DFT results

G0W0 from r2SCAN, before the exciton run on Mg2ZnS3 [Cc] finished: calculated G₀W₀ quasiparticle gap (excitonic effects neglected) = 4.83 eV
G0W0 from r2SCAN, before the exciton run on cubic actinium aluminum oxide AcAlO3 [Pm-3m] finished: calculated G₀W₀ quasiparticle gap (excitonic effects neglected) = 6.25 eV
G0W0 from r2SCAN, before the exciton run on wolframite-type ScNbO4 finished: calculated G₀W₀ quasiparticle gap (excitonic effects neglected) = 5.48 eV
G0W0 from r2SCAN, before the exciton run on monoclinic silver titanium oxide Ag2TiO3 [C2/c] finished: calculated G₀W₀ quasiparticle gap (excitonic effects neglected) = 2.64 eV
G0W0 from r2SCAN, before the exciton run on orthorhombic yttrium zinc sulfide Y2ZnS4 [Pnma] finished: calculated G₀W₀ quasiparticle gap (excitonic effects neglected) = 3.98 eV
G0W0 from r2SCAN, before the exciton run on Aurivillius-phase Bi2W2O9 [Pbcn] finished: calculated G₀W₀ quasiparticle gap (excitonic effects neglected) = 3.88 eV
G0W0 from r2SCAN, before the exciton run on tetragonal cadmium zinc sulfide CdZn4S5 [I-4] finished: calculated G₀W₀ quasiparticle gap (excitonic effects neglected) = 3.33 eV
G0W0 from r2SCAN, before the exciton run on magnetoplumbite-type SrAl12O19 finished: calculated G₀W₀ quasiparticle gap (excitonic effects neglected) = 8.00 eV
G0W0 from r2SCAN, before the exciton run on monoclinic NaGaSi2O6 [C2/c] finished: calculated G₀W₀ quasiparticle gap (excitonic effects neglected) = 7.94 eV
G0W0 from r2SCAN, before the exciton run on Ba2Sc2O5 [Pbam] finished: calculated G₀W₀ quasiparticle gap (excitonic effects neglected) = 4.59 eV
G0W0 from r2SCAN, before the exciton run on orthorhombic calcium titanium oxide CaTi2O5 [Cmcm] finished: calculated G₀W₀ quasiparticle gap (excitonic effects neglected) = 4.37 eV
G0W0 from r2SCAN, before the exciton run on Mg2SnSe4 [Pnma] finished: calculated G₀W₀ quasiparticle gap (excitonic effects neglected) = 2.90 eV